We ran v2-sregTM on the CaCo2SiP(100) surface [I4mm] (5.7-Å-thick slab) and found that its work function Φ is 3.97 eV.
When the (001) surface of FeRh2Al8 [Immm] (16.0 Å film) is calculated with DFT (PBEsol) (remark: not the ground state), the work function Φ is 4.54 eV.
We ran DFT (PBEsol) on the Ir2In3(0001) surface [P-3m1] (5.5-Å-thick slab) and found that its work function Φ is 4.61 eV.
We ran DFT (PBEsol) on a (001) thin film of Pd4Au5 (thickness ≈ 12 Å, indexed as {100} in the underlying cubic cell) and found that its work function Φ is 5.28 eV.
When a sheet of HfTaS2Se2 [P2/m] (2 layers) is calculated with DFT-LDA, the work function Φ is 5.27 eV.
When a (100) thin film of Sr2NiO3Cl (around 8 angstroms thick, outermost nickel swapped out for cobalt) is calculated with optPBE-vdW (remark: doubtful), the work function Φ is 4.56 eV.
We ran MS1 on the (100) surface of YAu2Ga2 [P4/nmm] (8.5 Å film) (remark: doubtful: the cells may differ in a second way, such as a distortion that only some of them made, so their differences needn't come from the stated change) and found that its work function Φ is 4.01 eV.
We ran r2SCAN+D3(BJ)-ATM+SOC on the ScAuZnAl(110) surface [F-43m] (9.1-Å-thick slab) and found that its work function Φ is 4.18 eV.
When a nanosheet of NiTa2S6 [C2/m] (2 layers thick) is calculated with r2SCAN+rVV10, the work function Φ is 5.72 eV.
We ran HISS on the (101) surface of Ca2LaAu2 [P4/mbm] (7.6 Å film) and found that its work function Φ is 2.92 eV.
When the Ca3Cu4Ga4(100) surface [I-43m] (11.2-Å-thick slab) is calculated with r2SCAN meta-GGA, the work function Φ is 4.27 eV.
When the (110) surface of Ti3WIr2 [P4/mmm] (8.8 Å film) is calculated with DFT (PBEsol), the work function Φ is 4.51 eV.
We ran r2SCAN+rVV10 on the (001) surface of MoNi2 [I4/mmm] (21.5 Å film) and found that its work function Φ is 4.25 eV.
We ran optB86b-vdW on the RuIrO4(110) surface [I41md] (6.7-Å-thick slab) and found that its work function Φ is 5.97 eV.
When the NbRh2Zn(100) surface [I4/mmm] (6.1-Å-thick slab) is calculated with optB88-vdW, the work function Φ is 4.78 eV.
We ran HSE06 hybrid DFT on the Nb2WCrC2(110) surface [P4mm] (4.4-Å-thick slab) and found that its work function Φ is 4.18 eV.
We ran optPBE-vdW on the (11-20) surface of TaNbW4 [P-3m1] (6.8 Å film) and found that its work function Φ is 4.84 eV.
When the HT-TiPtGe(010) surface (5.8-Å-thick slab) is calculated with DFT-LDA, the work function Φ is 4.77 eV.
We ran r2SCAN meta-GGA on the IrRh2Ni2Al5(11-20) surface [R3m] (4.2-Å-thick slab) and found that its work function Φ is 4.89 eV.
When the (100) surface of VRh2Ga [I4/mmm] (3.9 Å film) is calculated with DFT (PBEsol), the work function Φ is 4.72 eV.
We ran r2SCAN meta-GGA on a (001) thin film of LaPdIn2 (around 11 angstroms thick, outermost indium swapped out for cadmium) and found that its work function Φ is 3.91 eV.
When the VMo4Ir5(101) surface [P4/mmm] (10.8-Å-thick slab) is calculated with HSE06 hybrid DFT, the work function Φ is 4.34 eV.
When the Nb8Sn(110) surface [I4/mmm] (13.9-Å-thick slab) is calculated with r2SCAN+SOC, the work function Φ is 4.54 eV.
We ran rVV10 on the TiVC(11-20) surface [R3m] (7.5-Å-thick slab) and found that its work function Φ is 3.53 eV.